Simulation summary

1. Ca4Al2Sb2Te3 (space group P63/mmc): r2SCAN+rVV10 V/N 30.1 Å³ per atom
2. tetragonal Zn2Ge5N8 (space group No. 111): HSE06 V/N 11.5 Å³ per atom
3. monoclinic GaAlO3 (space group No. 15): HSE06 V/N 9.8 Å³ per atom
4. monoclinic Li2CaLuMgAlN4 (space group No. 14): PBE0 V/N 11.3 Å³ per atom
5. orthorhombic Ir2Ga2Sn (space group No. 60): r²SCAN V/N 16.8 Å³ per atom
6. half-Heusler lithium magnesium nitride: HSE06 V/N 10.1 Å³ per atom
7. tetragonal Ti2Sb2O (space group No. 123): r²SCAN V/N 22.2 Å³ per atom
8. Ga2TeSe (space group P63mc): HSE06+D3 V/N 26.3 Å³ per atom
9. triclinic K15N16O16ClF32 (space group No. 1): r2SCANh V/N 15.9 Å³ per atom
10. tetragonal SrCuZnGaS4 (space group No. 82): r²SCAN V/N 20.8 Å³ per atom
11. rhombohedral Pa4HfV4Si3O28 (space group No. 146): r²SCAN V/N 18.8 Å³ per atom
12. hexagonal TlHf4Te5 (space group No. 187): r2SCAN+rVV10 V/N 25.3 Å³ per atom
13. rhombohedral Ti4Au4C3 (space group No. 166): r²SCAN V/N 13.7 Å³ per atom
14. BeGe20Si10N40 (space group Pm): r²SCAN V/N 11.5 Å³ per atom
15. monoclinic MnCo10Al9 (space group No. 11): r²SCAN V/N 11.4 Å³ per atom
16. rhombohedral Y12Hf15N28 (space group No. 160): r²SCAN V/N 12.9 Å³ per atom
17. rhombohedral Lu6Os6Ga16Si (space group No. 160): r²SCAN V/N 17.4 Å³ per atom
18. Nb5C4 (space group I4/m): r²SCAN V/N 12.3 Å³ per atom
19. orthorhombic Ta2FeOsAl2 (space group No. 63): r²SCAN V/N 14.9 Å³ per atom
20. CaMoTeO6 (space group P-421m): r²SCAN V/N 14.4 Å³ per atom
21. orthorhombic AgCu3I4 (space group No. 31): r²SCAN V/N 29.2 Å³ per atom
22. orthorhombic Ni4PdPtIr2O16 (space group No. 35): r²SCAN V/N 10.1 Å³ per atom
23. RbCa2AsI2 (space group P-3m1): r2SCAN+rVV10 V/N 34.9 Å³ per atom
24. cubic Hf4Co2N (space group No. 227): r²SCAN V/N 15.4 Å³ per atom